ScTaO4 (Pnc2) was studied in r2SCAN, where its index of refraction for a-polarized light equals 2.204, its index of refraction for b-polarized light equals 2.195 and its n_c equals 2.127.

Within r2SCAN, Ga1 In1 Mg1 Se4 (I-4) is found to have an ordinary refractive index of 2.449 and a n_c of 2.493.